Simulation summary

Within PBE+D3(BJ), tetragonal Al2SbBi in P4mm is found to have a theoretical density of 6.005 g/cm³, a mean nearest-neighbour (NN) spacing of 2.799 Å, a length of lattice vector a of 4.262 Å, a unit cell dimension c of 5.857 Å and an average distance from the Al site to its 12 nearest neighbors of 3.364 Å.
tetragonal ordered PbZr0.5Hf0.5O3 in P4mm was studied in DFT-PBEsol, where its theoretical density equals 9.115 g/cm³, its mean nearest-neighbour (NN) spacing equals 2.134 Å, its length of lattice vector a equals 4.107 Å, its unit cell dimension c equals 8.425 Å and its first-shell ⟨d⟩ at the Hf site equals 1.969 Å.
hexagonal barium monogermanide in P6_3/mmc (input structure: wurtzite (B4)) was studied in DFT (LDA), where its theoretical density equals 3.980 g/cm³, its mean nearest-neighbour (NN) spacing equals 3.163 Å, its length of lattice vector a equals 5.656 Å, its unit cell dimension c equals 6.325 Å and its minimum Ba–neighbor distance d_min equals 3.163 Å.
rock-salt LaTe in Fm-3m (-1.5% biaxial strain in the (110) plane) was studied in DFT-r2SCAN, where its theoretical density equals 6.579 g/cm³, its mean nearest-neighbour (NN) spacing equals 3.197 Å, its min. Te–1NN distance equals 3.197 Å, its longest Te–neighbour distance in the first coordination sphere equals 3.244 Å and its relative change in the (110) interplanar spacing equals 1.402 %. Measurements on unstrained LaTe (cubic, Fm-3m) find a density of 6.68 g/cm³ (theoretical density).
KScHf2O6 in Amm2 was studied in DFT-PBEsol, where its theoretical density equals 6.493 g/cm³, its mean nearest-neighbour (NN) spacing equals 2.088 Å, its length of lattice vector a equals 8.170 Å, its unit-cell edge length b equals 5.663 Å, its unit cell dimension c equals 5.936 Å and its average distance from the Sc site to its 11 nearest neighbors equals 2.692 Å.
Within DFT-PBEsol, cubic ordered Mg0.5Cd0.5Ga2O4 in F-43m (ε_[110] = -1%, uniaxial) is found to have a theoretical density of 5.878 g/cm³, a mean nearest-neighbour (NN) spacing of 2.005 Å, a min. Cd–1NN distance of 2.101 Å, a longest Cd–neighbour distance in the first coordination sphere of 2.101 Å and an average lateral strain of 0.327 %.
cubic LAH in P-43m (under biaxial strain of +0.75% in the (110) plane) was studied in DFT-PBEsol, where its theoretical density equals 0.974 g/cm³, its mean nearest-neighbour (NN) spacing equals 1.667 Å, its min. Li–1NN distance equals 1.846 Å, its longest Li–neighbour distance in the first coordination sphere equals 1.848 Å and its relative change in the (110) interplanar spacing equals -0.809 %. Experimentally, unstrained LiAlH4 (P21/c) has a density of 917 kg/m³ (298 K).
Within DFT-r2SCAN, InGaTe3 in C2/m is found to have a theoretical density of 5.901 g/cm³, a mean nearest-neighbour (NN) spacing of 2.781 Å, a length of lattice vector a of 18.35 Å, a unit-cell edge length b of 4.302 Å, a unit cell dimension c of 8.318 Å and a lattice parameter β (conventional cell) of 103.5 °.
zinc-blende beryllium sulphide was studied in DFT-PBE, where its theoretical density equals 2.355 g/cm³, its mean nearest-neighbour (NN) spacing equals 2.111 Å, its length of lattice vector a equals 4.875 Å and its average distance from the Be site to its 4 nearest neighbors equals 2.111 Å. In the lab, it shows a density of 2.36 g/cm³ (cubic, 298 K) and a = 4.85 Å (zincblende, 298 K).
hexagonal cupric sulfide in P6_3mc was studied in DFT-PBE, where its theoretical density equals 4.466 g/cm³, its mean nearest-neighbour (NN) spacing equals 2.257 Å, its length of lattice vector a equals 3.649 Å, its unit cell dimension c equals 12.33 Å and its average distance from the Cu site to its 4 nearest neighbors equals 2.261 Å. In experiments on CuS (hexagonal, P63/mmc), the density is 4.6 g/cm³ (298 K).
CrWN2 in P-6m2 was studied in DFT-PBEsol, where its theoretical density equals 12.01 g/cm³ and its mean nearest-neighbour (NN) spacing equals 2.090 Å.
cubic K2InBiI6 in Fm-3m was studied in DFT-PBEsol, where its theoretical density equals 4.120 g/cm³, its mean nearest-neighbour (NN) spacing equals 3.319 Å, its length of lattice vector a equals 12.33 Å and its average distance from the In site to its 6 nearest neighbors equals 3.116 Å.
orthorhombic ordered TaMoGe1.5Si2.5 in Amm2 was studied in DFT-r2SCAN, where its theoretical density equals 8.663 g/cm³, its mean nearest-neighbour (NN) spacing equals 2.657 Å, its length of lattice vector a equals 9.268 Å, its unit-cell edge length b equals 4.649 Å, its unit cell dimension c equals 8.116 Å and its average distance from the Ta site to its 10 nearest neighbors equals 2.684 Å.
BaSnZr2O6 in Pmm2 was studied in DFT-PBE, where its theoretical density equals 5.869 g/cm³, its mean nearest-neighbour (NN) spacing equals 2.172 Å, its length of lattice vector a equals 4.205 Å, its unit-cell edge length b equals 8.409 Å, its unit cell dimension c equals 4.277 Å and its average distance from the Sn site to its 4 nearest neighbors equals 2.399 Å.
Within DFT-PBEsol, ZnSe in P63/mmc is found to have a theoretical density of 6.485 g/cm³, a mean nearest-neighbour (NN) spacing of 2.644 Å, a length of lattice vector a of 3.749 Å, a unit cell dimension c of 6.074 Å and an average distance from the Zn site to its 6 nearest neighbors of 2.644 Å. Measurements on ZnSe (cubic, F-43m) find a density of 5.26 g/cm³.
Within DFT-PBEsol, orthorhombic ordered Hf0.75Zr0.25Se2 in Cmmm is found to have a theoretical density of 7.789 g/cm³, a mean nearest-neighbour (NN) spacing of 2.734 Å, a length of lattice vector a of 8.310 Å, a unit-cell edge length b of 13.17 Å, a unit cell dimension c of 4.901 Å and an average distance from the Se site to its 4 nearest neighbors of 2.809 Å.
Within DFT-PBE, tetragonal ZrSnO4 in P-4m2 is found to have a theoretical density of 6.466 g/cm³, a mean nearest-neighbour (NN) spacing of 2.049 Å, a length of lattice vector a of 3.600 Å, a unit cell dimension c of 5.428 Å and an average distance from the O site to its 2 nearest neighbors of 2.049 Å.
Within DFT-PBEsol, ε-FeSi-type nickel monosilicide (ε_[001] = +1%, uniaxial) is found to have a theoretical density of 6.448 g/cm³, a mean nearest-neighbour (NN) spacing of 2.343 Å, a min. Si–1NN distance of 2.343 Å, a longest Si–neighbour distance in the first coordination sphere of 2.433 Å and an average lateral strain of -0.411 %. In experiments on unstrained NiSi (orthorhombic, Pnma), the density is 5.97 g/cm³ (calculated from X-ray lattice constants).
triclinic ordered Sn0.5Si0.5C4 in P1 (P1 ordering, 60% unlike pairs) was studied in DFT-PBEsol, where its theoretical density equals 4.927 g/cm³, its mean nearest-neighbour (NN) spacing equals 1.640 Å, its length of lattice vector a equals 4.841 Å, its unit-cell edge length b equals 5.578 Å and its unit cell dimension c equals 6.632 Å.
Within DFT-PBE, rhombohedral copper antimony ditelluride in R3m is found to have a theoretical density of 5.600 g/cm³, a mean nearest-neighbour (NN) spacing of 2.713 Å and a first-shell ⟨d⟩ at the Te site of 2.605 Å.
orthorhombic KLaCrO4 in Cmcm (Amm2 ordering, 78% unlike pairs) was studied in DFT-PBE, where its theoretical density equals 5.240 g/cm³, its mean nearest-neighbour (NN) spacing equals 2.098 Å, its length of lattice vector a equals 5.407 Å, its unit-cell edge length b equals 12.89 Å and its unit cell dimension c equals 5.348 Å.
galena (PbS) in Fm-3m (-0.75% uniaxial strain along [001]) was studied in DFT-PBEsol, where its theoretical density equals 7.767 g/cm³, its mean nearest-neighbour (NN) spacing equals 2.930 Å, its min. S–1NN distance equals 2.930 Å, its longest S–neighbour distance in the first coordination sphere equals 2.954 Å and its average lateral strain equals 0.072 %. In the lab, unstrained PbS (cubic, Fm-3m) shows a density of 7.5 g/cm³.
wurtzite silver(I) bromide was studied in DFT-PBEsol, where its theoretical density equals 5.394 g/cm³, its mean nearest-neighbour (NN) spacing equals 2.655 Å, its length of lattice vector a equals 4.357 Å, its unit cell dimension c equals 7.031 Å and its average distance from the Br site to its 4 nearest neighbors equals 2.658 Å. In experiments on AgBr (face centered cubic, Fm-3m), the density is 6.47 g/cm³.
tetragonal ordered HgSe0.5Te0.5 in P-4m2 was studied in DFT-PBE, where its theoretical density equals 7.455 g/cm³, its mean nearest-neighbour (NN) spacing equals 2.773 Å, its length of lattice vector a equals 4.582 Å, its unit cell dimension c equals 6.448 Å and its average distance from the Hg site to its 4 nearest neighbors equals 2.803 Å.
hexagonal ordered CrP0.5Sb0.5 in P-6m2 was studied in DFT-PBE (remark: not the ground state), where its theoretical density equals 6.365 g/cm³, its mean nearest-neighbour (NN) spacing equals 2.495 Å, its length of lattice vector a equals 3.538 Å, its unit cell dimension c equals 6.177 Å and its average distance from the Sb site to its 6 nearest neighbors equals 2.715 Å.
hexagonal B3N2As in P-6m2 was studied in rev-vdW-DF2, where its theoretical density equals 3.349 g/cm³, its mean nearest-neighbour (NN) spacing equals 1.787 Å, its length of lattice vector a equals 2.553 Å, its unit cell dimension c equals 23.79 Å and its average distance from the As site to its 3 nearest neighbors equals 2.415 Å.
L12 NbZn3 in Pm-3m was studied in DFT-PBEsol, where its theoretical density equals 8.248 g/cm³, its mean nearest-neighbour (NN) spacing equals 2.740 Å, its length of lattice vector a equals 3.875 Å and its average distance from the Nb site to its 12 nearest neighbors equals 2.740 Å. Experiment gives it a = 3.932 Å (Cu3Au type).
monoclinic ordered Ga2Se1.5Te1.5 in C2 was studied in DFT-PBEsol, where its theoretical density equals 5.383 g/cm³, its mean nearest-neighbour (NN) spacing equals 2.489 Å, its length of lattice vector a equals 12.09 Å, its unit-cell edge length b equals 7.059 Å, its unit cell dimension c equals 7.639 Å and its lattice parameter β (conventional cell) equals 121.8 °.
Within DFT-PBEsol, tetragonal LiSbTe2 in P4/mmm is found to have a theoretical density of 5.829 g/cm³ and a mean nearest-neighbour (NN) spacing of 2.969 Å.
Within DFT-PBEsol, hexagonal Sc2V in P-6m2 is found to have a theoretical density of 4.082 g/cm³, a mean nearest-neighbour (NN) spacing of 2.808 Å, a length of lattice vector a of 4.699 Å, a unit cell dimension c of 2.997 Å and a first-shell ⟨d⟩ at the Sc site of 3.036 Å.
tetragonal LaLiTi2O6 in P4/mmm was studied in DFT-PBE, where its theoretical density equals 4.744 g/cm³, its mean nearest-neighbour (NN) spacing equals 2.091 Å, its length of lattice vector a equals 3.876 Å, its unit cell dimension c equals 7.866 Å and its average distance from the Li site to its 12 nearest neighbors equals 2.813 Å.
LaScAl2O6 in P4/nbm was studied in DFT-PBEsol, where its theoretical density equals 5.471 g/cm³, its mean nearest-neighbour (NN) spacing equals 1.951 Å, its length of lattice vector a equals 5.225 Å, its unit cell dimension c equals 7.422 Å and its average distance from the Sc site to its 12 nearest neighbors equals 2.575 Å.